Simulation summary

4H-SiC (P63mc) with Se on 2.78% of the Si sites (1.3×10²¹ cm⁻³) (periodic array of neutral dopants, site beside 4 C (quasi-cubic), at the undoped r2SCAN lattice, site symmetry 3m, no spin-orbit coupling) was studied in HSE06 on r²SCAN geometries (remark: not checked against measurements; another form is close in energy, and other methods may prefer it), where its calculated mean energy of the impurity band in the gap (above the valence band edge) equals 2.15 eV, its calculated bottom of the impurity band in the gap (above the valence band edge) equals 1.68 eV, its calculated top of the impurity band in the gap (above the valence band edge) equals 2.38 eV, its filling of the impurity band in the gap equals 100 %, its share on Se of the impurity band in the gap equals 22 % and its share on Se's neighbors of the impurity band in the gap equals 44 %.
Al on Si's site next to interstitial H in HfSiO4 (space group I41/amd) (charge +1, spin 1/2, about C1 symmetry, nucleus: O with 1 Si at 1.63 Å and 2 Hf at 2.11 to 2.31 Å, 2.83 Å from the atom with the most spin) was studied in r²SCAN on HSE06 geometries, where its net spin on the atom (in its Voronoi cell) equals 0.032 electrons.
Within r²SCAN+rVV10//rev-vdW-DF2, adsorbed SiH3Cl on the mixed Ru/Si-terminated (110) surface of CsCl-type RuSi with a precoverage of 13.4 O atoms per nm² (0.97 nm² cell) (remark: the same calculation in rev-vdW-DF2 missed its lab check on clean surfaces; the surface itself rearranges; the layer rearranges into a lower form than its reference; it may split as it lands; an adsorbed state may be short-lived; the layer has a lower arrangement that the search missed; may include a further rebuilding of the surface; it binds differently on the clean surface) is found to have a change in adsorption energy from the clean surface (positive if weaker) of 1.52 eV.
Within r²SCAN with half a core hole, an O atom (of a hydroxyl; neighbours In at 2.19 Å (which has 5 O), In at 2.31 Å (6 O), In at 2.47 Å (5 O); H at 0.974 Å; 0.97 Å from the defect) at interstitial H (charge +1; as a hydroxyl; nearest metals In at 2.6 Å, In at 2.7 Å, In at 3.1 Å, In at 3.3 Å and In at 3.4 Å) in amorphous In2O3 (remark: such values missed their lab check; a learned potential made the glass; includes a lasting rearrangement of the glass) is found to have a shift of the onset of the O K-edge absorption (relative to the same atom without the defect) of 2.53 eV and a shift of the centroid of the O K-edge absorption (relative to the same atom without the defect) of 1.51 eV.
AlAs (F-43m) with Be on 6.25% of the Al sites (1.4×10²¹ cm⁻³) (periodic array of neutral dopants, at the undoped r2SCAN lattice, no spin-orbit coupling) was studied in HSE06 on r²SCAN geometries (remark: this method missed its lab check), where its optical effective mass of the holes equals 0.545 m_e and its unscreened plasma energy equals 1.86 eV.
interstitial H in the HfSiO4/Si(001) interface region (0.1 Å into the amorphous HfSiO4 from interface 2, the lower (001) face of Si against HfSiO4, bonded to 2 Si at charge +1, bonded to 1 Si at charge -1) was studied in TASK (remark: one site in one model; the same calculation in HSE06 missed its lab check), where its transition level above valence band of Si (+1/-1) equals 0.45 eV.
Rh(c-C(CHCH3)CHCHCHCH)* → Rh* + c-C(CHCH3)CHCHCHCH* on Rh(100) was studied in optB88-vdW//rev-vdW-DF2 (remark: this method puts whole depositions too far uphill; an adsorbate's ring lies on the surface, and has nearly left its metal), where its reaction energy (each species adsorbed separately) equals -0.17 eV.
The recoil ejection of HfF from the surface of rearranged form of amorphous HfO2 with F, then modified (O replaced by 2 F: 0.8 per nm²) (kick along the outward normal to the group HfF as a whole, which has 2 Hf-O and 5 Hf-F bonds to the surface and whose Hf lies 1.77 Å below the highest atom, 1.19 nm² cell at 0 K, one trajectory after a recoil of 16.41 eV, the departing fragment being the kicked atoms with any ligands that hung on them, less any that have broken away) was studied in r²SCAN molecular dynamics (remark: may be off, as the trajectory didn't conserve energy well; a learned potential made the glass), where its kinetic energy of the departing fragment along the normal (at 136.73 fs) equals 3.47 eV, its kinetic energy of the departing fragment along the normal (at 163.44 fs) equals 3.82 eV, its kinetic energy of the departing fragment along the normal (at 189.04 fs) equals 5.13 eV and its kinetic energy of the departing fragment along the normal (at 213.04 fs) equals 3.82 eV.
Within harmonic transition-state theory on optB88-vdW//rev-vdW-DF2, the reaction iPr-amd* → CH3CH(CH3)NCCH3* + CH3CH(CH3)N* on Ni/Si-terminated NiSi(010) (axes b < a < c) (iPr-amd: N,N'-diisopropylacetamidinate) (remark: the same calculation in rev-vdW-DF2 missed its lab check on barriers) is found to have a log10 of the forward rate constant in s⁻¹ (200 °C) of 5.2, a log10 of the forward rate constant in s⁻¹ (300 °C) of 6.5, a log10 of the forward rate constant in s⁻¹ (400 °C) of 7.4 and a log10 of the backward rate constant in s⁻¹ (300 °C, per site at unit coverages) of -1.9.
heavily doped SiGe (F-43m) with 3.12% substitution of Ge by Mn ([Mn] = 7.3×10²⁰ cm⁻³) (ordered alloy, periodic array of neutral dopants, at the undoped r2SCAN lattice, no spin-orbit coupling) was studied in LAK on r²SCAN geometries (remark: not checked against measurements; its carriers are neither clearly free nor bound; the valence band edge is ill-defined), where its shift on doping of the lowest level into which the valence band edge splits (majority spin) equals -0.380 eV, its spectral weight of the lowest level into which the valence band edge splits (majority spin) equals 50 %, its shift on doping of the second-lowest level into which the valence band edge splits (majority spin) equals 0.652 eV and its spectral weight of the second-lowest level into which the valence band edge splits (majority spin) equals 47 %.
Within DFT-r2SCAN, S_Si at the 90° Shockley partial in Si (elemental silicon) (space group Fd-3m) (Burgers vector 1/6⟨112⟩, line along ⟨110⟩, glide plane (111), core structure: glide set, with the double-period reconstruction, one defect per 15.4 Å of line) is found to have a distance from S to its nearest atom (at the core, charge 0) of 2.20 Å, a Löwdin charge of S (at the core, charge 0) of -0.21 e, a distance of its best site from the core's centre (charge 0) of 0.6 Å and an excess Voronoi volume of its best site in the clean core (charge 0) of 0.8 %.
A defect pair of interstitial F and B replacing Si in zinc-blende Si0.5Ge0.5 (an ordered alloy, charge -1, spin 1/2, about C3v symmetry, nucleus: Si with 4 Ge at 2.36 to 2.40 Å, 2.36 Å from the atom with the most spin, mean of 3 alike) was studied in DFT-HSE06 (remark: this charge is never the stable one; probably depends on the cell's size; the isotropic part lacks core polarization), where its isotropic ²⁹Si hyperfine coupling a equals -71.8 MHz and its axial ²⁹Si hyperfine coupling b (A∥ = a + 2b) equals -2.31 MHz.
Within r²SCAN molecular dynamics, the recoil ejection of Cl from the surface of (111)-oriented aluminum with 10.9 × 10¹⁴ chlorine atoms/cm² added to its bare surface (kick along the outward normal to the Cl atom, which has 1 Cl-Al bond to the surface and is outermost, 0.83 nm² cell at 0 K) (remark: this method missed its lab check on differences between elements' cohesive energies) is found to have a threshold recoil energy of 6.55 eV and a ratio of the threshold recoil energy to the frozen-atom removal energy of 1.31.
Within DFT-r2SCAN, an O atom (bonded to 2 In and 2 Ga; 3.40 Å from the defect) at interstitial H (charge +1; as a hydroxyl; nearest metals Ga at 2.5 Å, In at 2.6 Å, In at 2.8 Å, In at 3.1 Å and In at 3.3 Å) in amorphous indium gallium zinc oxide with an atomic ratio of In:Ga:Zn = 3:2:1 (remark: such values missed their lab check; a learned potential made the glass) is found to have a quadrupole coupling C_Q of ¹⁷O of -2.29 MHz and a field-gradient asymmetry η of 0.89.
Within DFT (LDA), wurtzite AlN with In on 16.7% of the cation sites and La on 16.7% of the cation sites (stress-free, one quasi-random Al32In8La8N48 cell, lowest unconstrained path found for polarization reversal in 48 formula units) (remark: not checked against measurements) is found to have a switching barrier of 51.3 meV per formula unit.
Within LAK on r²SCAN geometries, an O atom (bonded to 1 In and 3 Zn; 3.35 Å from the defect) at an O vacancy (charge 0; the missing O was bonded to 2 In and 2 Zn; nearest metals In at 1.8 Å, Zn at 1.8 Å, Zn at 2.5 Å, In at 2.7 Å and Zn at 3.1 Å) in amorphous In-Zn oxide (In:Zn = 1:2) (remark: such values missed their lab check; a learned potential made the glass; the sign means little, as η is near 1) is found to have a quadrupole coupling C_Q of ¹⁷O of 1.91 MHz.
Within RPBE//rev-vdW-DF2, MoI4* + Al* → MoI3* + AlI* on Mo(110) predosed to 14.3 Al per nm² (1.12 nm² cell) is found to have an activation barrier from the separately adsorbed reactants of 0.54 eV.
Within rev-vdW-DF2, the reaction Ta(CH3OH)(CH3O)3N* → Ta(CH3O)3N* + CH3OH* on N-terminated ε-TaN(10-11) (remark: this method puts whole depositions too far uphill) is found to have a reaction energy (each species adsorbed separately) of -0.72 eV.
Within RPBE ΔSCF on r²SCAN+rVV10 geometries, a Cl atom (bonded to 3 Cu of the surface) of the adsorbed product of the step AlCl3 → AlCl2* + Cl* on bare Cu(111) (coverage 1.14 per nm²) (remark: its lab check passed, but had no case like this; the product may have lower forms) is found to have a core-level Cl 2p3/2 binding energy (from the Fermi level, calibrated to one measured line) of 198.37 eV.
interstitial H near the interface of amorphous HfO2 on amorphous In2O3 (3.4 Å into the amorphous HfO2 from interface 1, bonded to 1 O at charge +1, bonded to 2 Hf at charge -1) was studied in DFT-HSE06 (remark: one site in one model; not converged with the cell's size; its depth differs with its charge; this method missed its lab check), where its effective correlation energy U (charge 0) equals -5.23 eV.
An O atom (neighbours Ga at 1.93 Å (which has 4 O), In at 2.20 Å (5 O), In at 2.37 Å (5 O), In at 2.42 Å (6 O); 3.18 Å from the defect) at an O vacancy (charge 0; the missing O was bonded to 2 In and 2 Ga; nearest metals Ga at 1.7 Å, In at 2.3 Å, Ga at 2.4 Å, In at 2.5 Å and Ga at 3.5 Å) in a-InGaO (In:Ga = 3:1) was studied in r²SCAN ΔSCF (remark: not checked against measurements; a learned potential made the glass; the structure isn't a minimum in HSE06; it may ionize in a larger cell), where its core-level O 1s binding-energy shift (relative to its element's mean in the defect-free film) equals 0.62 eV.
Within RPBE//r²SCAN+rVV10, initially unpassivated In0.5Ga0.5As(110) with chlorine adsorbed to an areal density of 5.5 atoms/nm² (1.46 nm² cell) (remark: a rebuilt layer, which a real surface needn't reach; r2SCAN+rVV10 missed its lab check on level shifts; the alloy is an ordered stand-in) is found to have a shift of the vacuum level from the unmodified surface (against the potential deep in the slab) of 1.63 eV.
Within DD-r²SCAN, Cr replacing Ti in tetragonal strontium titanium trioxide (space group I4/mcm) (net spin 1 μB at charge +1 and 2 μB at charge 0) (remark: the carrier changes its orbital on the way; depends on the cell's size; may include a distortion of the host itself; such barriers missed their lab check, and real ones can be far lower) is found to have a classical capture barrier from the configuration-coordinate curves (electron capture at charge +1) of 0.64 eV, a Marcus capture barrier (electron capture at charge +1) of 0.57 eV and a Marcus capture barrier (hole capture at charge 0) of 0.01 eV.
Within r²SCAN+rVV10//rev-vdW-DF2, atomic O on MeCp-precovered (1.9 nm⁻²) Ru(0001) (1.59 nm² cell) (remark: the same calculation in rev-vdW-DF2 missed its lab check on clean surfaces) is found to have a formation energy (against H2O(g) and H2(g)) of -0.67 eV.
An O atom (bonded to 1 In, 2 Ga and 1 Zn; 2.68 Å from the defect) at an O vacancy holding one H (charge +1; as H on metal; the missing O was bonded to 2 Ga; nearest metals Ga at 1.8 Å, Ga at 2.4 Å, Zn at 2.7 Å, Ga at 2.9 Å and Zn at 3.0 Å) in amorphous indium gallium zinc oxide with an atomic ratio of In:Ga:Zn = 1:4:1 was studied in DFT-r2SCAN (remark: such values missed their lab check; a learned potential made the glass), where its quadrupole coupling C_Q of ¹⁷O equals -2.57 MHz and its field-gradient asymmetry η equals 0.22.
Within RPBE on r²SCAN+rVV10 geometries, a shorted capacitor of wurtzite AlN (0001) on Pt(111) and under Ti-ended TiN(111) (8 cation planes thick, fcc Pt and rock-salt TiN strained to fit the film, abrupt single-domain model) (remark: not checked against measurements; an electrode reconstructed; such voltages were far off in lab checks, mostly with the wrong sign) is found to have a built-in voltage (top electron barrier minus bottom, at zero displacement field) of -0.98 V.
Within DFT-HSE06, Zr on La's site next to a vacancy of O in hexagonal La2O3 (space group P-3m1) (charge -2, spin 3/2, on the O site with 4 La at a mean 2.39 Å, about C3v symmetry, nucleus: Zr with 3 O at 2.06 Å, part of the defect, 3.42 Å from the atom with the most spin) (remark: hardly checked against measurements for such a metal; the isotropic part is numerically unsure by about 3 MHz; the isotropic part lacks core polarization) is found to have a principal ⁹¹Zr hyperfine value (smallest in size) of 51.6 MHz, a principal ⁹¹Zr hyperfine value (middle in size) of 56.7 MHz and a principal ⁹¹Zr hyperfine value (largest in size) of 56.7 MHz.
Within DFT-r2SCAN, a defect pair of interstitial Li and a substitutional In dopant in Ge (germanium) (at the measured lattice, charge 0, atom: In with 4 Ge at 2.51 to 2.60 Å and 1 Li at 2.59 Å, part of the defect) is found to have a Bader charge of In (ground state) of 0.27 e.
the reaction MoP* → Mo* + P* on Mo/N-terminated β-Mo2N(001) was studied in optB88-vdW//rev-vdW-DF2 (remark: this method puts whole depositions too far uphill), where its reaction energy (each species adsorbed separately) equals 0.04 eV.
Within LAK on r²SCAN geometries, a Zn atom (bonded to 4 O; 3.78 Å from the defect) at an O vacancy with one H 3.4 Å away (charge -1; as H on metal; the missing O was bonded to 1 Ga and 2 Zn; the metals nearest to the vacant site are Zn at 1.6 Å, Zn at 1.7 Å, Zn at 2.1 Å, Zn at 2.2 Å and Zn at 3.3 Å) in amorphous indium gallium zinc oxide with an atomic ratio of In:Ga:Zn = 1:1:4 (remark: such values missed their lab check; a learned potential made the glass; it may ionize in a larger cell; metals trap two of the electrons, and in HSE06 such forms are almost never as stable as charge +1; includes a lasting rearrangement of the glass) is found to have a quadrupole coupling C_Q of ⁶⁷Zn of -21.9 MHz.
Within r²SCAN on HSE06 geometries, interstitial Ir in β-trisilicon tetranitride (space group P63/m) (charge +1, spin 1, about S6 symmetry, nucleus: Si with 4 N at 1.71 to 1.76 Å, 2.81 Å from the atom with the most spin, mean of 6 alike) (remark: the isotropic part lacks core polarization) is found to have an isotropic ²⁹Si hyperfine coupling a of 0.74 MHz and an axial ²⁹Si hyperfine coupling b (A∥ = a + 2b) of -0.52 MHz.
Within HISS + one-dimensional multiphonon theory with HSE06 coupling, Li on Zn's site next to Sn on Ga's site in InGaZnO4 (space group P2/m) (with its cations ordered, net spin 1 μB at charge +1 and 0 μB at charge 0) (remark: from an extrapolated curve; such values missed their lab check badly, and real capture can be far faster) is found to have a direct multiphonon capture cross-section at 300 K (hole capture at charge 0) of 1.6e-15 cm².